Compound & System & Theory & Remark & Result \\
\hline
polar orthorhombic (Pca21) HfO2 with Y on 6.25% of the cation sites and compensating vacancies on 1.56% of the O sites & (001) film at 0% biaxial strain, one quasi-random Hf30Y2O63 cell & r²SCAN+rVV10 & - & Z*(Y), mean 3.96 e; Z*(Hf), mean 5.17 e; Z*(O), mean -2.59 e \\
yttrium-doped tetragonal ZrO$_2$ (P42/nmc), 6.25% of cation sites, with O vacancies on 1.56% (compensating) plus 1.56% (uncompensated) of O sites & stress-free, one quasi-random Zr30Y2O62 cell & r²SCAN+rVV10 & - & Z*(Y), mean 4.02 e; Z*(Zr), mean 5.37 e; Z*(O), mean -2.73 e \\
yttrium-doped ZrO$_2$, monoclinic P21/c polymorph, 6.25% cation-site substitution, 1.56% of O sites vacant as compensation & clamped to the polar phase's (001) plane at +3% biaxial strain, in its own lowest orientation, one quasi-random Zr30Y2O63 cell & r²SCAN+rVV10 & - & Z*(Y), mean 3.92 e; Z*(Zr), mean 5.25 e; Z*(O), mean -2.62 e \\
polar orthorhombic (Pca21) ZrO2 with Y on 12.5% of the cation sites and compensating vacancies on 3.12% of the O sites, with the dopants filling adjacent cation planes in turn, normal to the polar phase's c axis & stress-free, Zr28Y4O62 cell & r²SCAN+rVV10 & the polar phase is strongly distorted & Z*(Y), mean 4.01 e; Z*(Zr), mean 5.32 e; Z*(O), mean -2.66 e \\
Y,Ti-codoped polar orthorhombic (Pca2_1) HfO$_2$ with Y on 12.5% and Ti on 6.25% of the cation sites and compensating vacancies on 3.12% of the O sites & stress-free, one quasi-random Hf26Y4Ti2O62 cell & r²SCAN+rVV10 & the polar phase is strongly distorted & Z*(Y), mean 4.00 e; Z*(Hf), mean 5.17 e; Z*(Ti), mean 4.82 e; Z*(O), mean -2.58 e \\
Pca2₁ HfO$_2$ with Y on 3.12% and Ta on 3.12% of the cation sites & stress-free, one quasi-random Hf30YTaO64 cell & r²SCAN+rVV10 & - & Z*(Y), mean 4.01 e; Z*(Hf), mean 5.21 e; Z*(Ta), mean 6.19 e; Z*(O), mean -2.60 e \\
monoclinic (P21/c) HfO2 with Y on 6.25% of the cation sites, Gd on 6.25% of the cation sites and compensating vacancies on 3.12% of the O sites & stress-free, one quasi-random Hf28Y2Gd2O62 cell & r²SCAN+rVV10 & - & Z*(Y), mean 3.88 e; Z*(Hf), mean 5.07 e; Z*(Gd), mean 4.00 e; Z*(O), mean -2.54 e \\
tetragonal (P42/nmc) Hf0.5Zr0.5O2 with Y on 12.5% of the cation sites and compensating vacancies on 3.12% of the O sites & clamped to the polar phase's (001) plane at 0% biaxial strain, in its own lowest orientation, one quasi-random Hf14Zr14Y4O62 cell & r²SCAN+rVV10 & the tetragonal cell is distorted, and is tetragonal only on average & Z*(Y), mean 3.94 e; Z*(Hf), mean 5.20 e; Z*(Zr), mean 5.30 e; Z*(O), mean -2.63 e \\